First-principles data

According to r2SCAN+rVV10 with HSE06 band edges, P$\bar{3}$m1 Ta$_{2}$C(0001)/Fm$\bar{3}$m KF(100) (remark: this method failed a lab check: a barrier's change between two metals on one substrate) has an n-type Schottky barrier height of 1.26 eV and a p-type Schottky barrier height of 7.14 eV.
At the r2SCAN+rVV10 with HSE06 band edges level, R$\bar{3}$m Y$_{2}$C(10$\bar{1}$4)/F$\bar{4}$3m GaSb(110) (remark: this method failed a lab check: a barrier's change between two metals on one substrate) shows an n-type Schottky barrier height of 0.268 eV and a p-type Schottky barrier height of 0.347 eV.